Within CCSD(T)//ωB97X-D3(BJ), the gas-phase dissociative electron attachment e⁻ + CHF2CH2 → CH2=CF2 + H⁻ (parent molecule: 2,2-difluoroethyl radical) (remark: not checked against measurements) is found to have a thermochemical threshold energy at 0 K of 0.79 eV.
An N atom (in H3N2Ru; bonded to H, N and Ru; accepting an H bond from O) of the adsorbed product of the step O-Ru(C5H5)* + N2H4 → O-Ru(NHNH2)* + CpH (earlier: RuCp2 binds at O-H and loses Cp as CpH) on α-cristobalite SiO2(101) with 4.9 single silanols per nm² (coverage 0.61 per nm²) was studied in HSE06 ΔSCF on r²SCAN+rVV10 geometries (remark: its lab check passed, but had no case like this; the product may have lower forms), where its core-level N 1s binding energy (from the vacuum level of the adsorbate-free surface, calibrated to one measured line) equals 405.37 eV.
Within r²SCAN+rVV10, MgCp2 adsorbed on fluorinated monoclinic HfO2(001), with 7.6 bridging F per nm² (intact molecule, surface coverage 0.95 nm^-2) (remark: partly dissociated, with a bond stretched by over 18%; one of several forms of this termination; the surface is metastable, as it has a lower form) is found to have a shortest bond from adsorbate C to surface Hf of 2.49 Å, a shortest bond from adsorbate Mg to surface O of 1.98 Å, a largest change in Mg-C bond length on adsorption of 0.859 Å and a largest change in C-C bond length on adsorption of -0.032 Å.
oxygen vacancy (V_O) in amorphous indium gallium zinc oxide with In:Ga:Zn = 2:1:1 (sample #5, 171 atoms) was studied in HSE06 + transition-state theory with r²SCAN prefactors (remark: a learned potential made the glass; not checked against measurements), where its log10 of the defect's diffusivity in cm²/s (charge +2, at 100 °C) equals -21.5, its log10 of the defect's diffusivity in cm²/s (charge +2, at 200 °C) equals -17.3, its log10 of the defect's diffusivity in cm²/s (charge +2, at 300 °C) equals -14.6 and its log10 of the defect's diffusivity in cm²/s (charge +2, at 400 °C) equals -12.7.
Within DFT-r2SCAN, an O atom (bonded to 2 In and 1 Ga; 3.62 Å from the defect) at an O vacancy (charge +2; the missing O was bonded to 1 In, 1 Ga and 1 Zn; nearest metals In at 2.8 Å, Zn at 2.9 Å, Ga at 3.1 Å, In at 3.3 Å and Ga at 3.5 Å) in amorphous In-Ga-Zn-O (In:Ga:Zn = 2:3:1) (remark: such values missed their lab check; a learned potential made the glass; includes a lasting rearrangement of the glass) is found to have a quadrupole coupling C_Q of ¹⁷O of 5.16 MHz and a field-gradient asymmetry η of 0.50.
Within RPBE//rev-vdW-DF2, the reaction RhCp(CO)2* → Rh(cyclo[CCHCHCHCH])(CO)2* + H* on Rh(111) precovered with 5.7 CO per nm² (1.57 nm² cell) (remark: the barrier may be too high, as the path starts above the reactants' lowest state; the clean surface's value is doubtful; the clean surface's cell may differ in width) is found to have an energy of the transition state less that on the clean surface, both relative to the gas of 0.56 eV.
the reaction MoO2(acac)2* → MoO(acac)2* + O* on Mo(110) precovered with 3.4 C2H5 per nm² (1.75 nm² cell, acac: acetylacetonate) was studied in rev-vdW-DF2 (remark: this method missed its lab check on clean surfaces' barriers; it binds differently on the clean surface), where its energy of the transition state less that on the clean surface, both relative to the gas equals 1.46 eV.
the aqueous cleavage of the Ga-O bond of Ga(OH)2(H2O)-OGa(OH)2(H2O) (a cluster model of Ga2O3) by H3PO4 (3 further explicit waters, etchant at 1 mol/L, a path on which the metal first binds the new group) was studied in B3LYP-D4/C-PCM (remark: this method missed its lab check; the metal has fewer neighbors than in many solids, so may react far more easily than its film; the metal may hold too few waters; ωB97M-V's barriers on metals are below measured ones; forms with a further bridge, which can be much lower, were left out), where its Gibbs energy rise at 25 °C (between the two points that set ωB97M-V's barrier) equals 30.4 kJ/mol.
Within r²SCAN with semicore states, a Ga atom (bonded to 4 O at 1.80 to 1.94 Å) in low-density a-InGaZnO4 model with ρ = 5.24 g·cm⁻³ (quenched sample no. 1, free of defects) (remark: such values missed their lab check; a learned potential made the glass) is found to have a quadrupole coupling C_Q of ⁷¹Ga of 20.3 MHz.
an isolated neutral S–K atom pair (zero of energy at infinitely separated atoms, lowest electronic state obtained) was studied in scalar-relativistic PBE0 (remark: not checked against measurements), where its interaction energy (1 Å apart) equals 83.21 eV, its interaction energy (1.1 Å apart) equals 53.05 eV, its interaction energy (1.2 Å apart) equals 34.36 eV, its interaction energy (1.3 Å apart) equals 22.80 eV, its interaction energy (1.4 Å apart) equals 15.59 eV and its interaction energy (1.5 Å apart) equals 10.68 eV.
Within DFT-r2SCAN, the Σ53 (6-41)[11-2] symmetric tilt grain boundary in CsCl-type RuAl (remark: not checked against measurements) is found to have a grain boundary energy of 1.757 J/m² and an excess volume per area of 0.35 Å.
TiNI3/TiN(100) with mixed N/Ti termination was studied in RPBE//rev-vdW-DF2 (remark: the same calculation in rev-vdW-DF2 missed its lab check), where its formation energy (against Ti(s), HI(g), NH3(g) and H2(g)) equals -4.71 eV.
oxygen-deficient antipolar Pbca HfO2 with cation fractions of 3.12% La and 3.12% Gd compensated by vacancies at 1.56% of the oxygen positions (0 GPa, Hf30LaGdO63 quasirandom supercell, single configuration) was studied in DFT (LDA) (remark: not checked against measurements), where its shortest edge of the pseudocubic cell equals 4.968 Å, its middle edge of the pseudocubic cell equals 5.036 Å and its longest edge of the pseudocubic cell equals 5.199 Å.
Sn_Si in zinc-blende Ge0.5Si0.5 (ordered model, charge q = 0, n_def = 1×10²⁰ cm⁻³) was studied in HSE06 (partly with r²SCAN force constants) + T-matrix and Boltzmann transport (remark: the same calculation in r2SCAN missed its lab check; the real, disordered material conducts heat much less well), where its reduction of the lattice thermal conductivity at 300 K equals 59 % and its added thermal resistivity at 300 K equals 11 m K/kW.
A Ga atom (bonded to 4 O; 3.77 Å from the defect) at an O vacancy holding one H (charge +1; as H on metal; the missing O was bonded to 3 Ga; nearest metals Ga at 1.7 Å, Ga at 1.9 Å, Ga at 2.5 Å, Ga at 3.1 Å and Ga at 3.5 Å) in Ga2O3 in the amorphous phase was studied in HSE06 on r²SCAN geometries (remark: such values missed their lab check; a learned potential made the glass), where its quadrupole coupling C_Q of ⁷¹Ga equals -5.7 MHz.
the gas-phase silylation Nb((CH3)3CN)(N(CH3)2)3 + SiH4 → Nb((CH3)3CN)(N(CH3)2)2(SiH3) + HN(CH3)2 was studied in PBE0-D3(BJ)//ωB97X-D3(BJ) (remark: not checked against measurements), where its reaction enthalpy at 298 K equals 60.4 kJ/mol.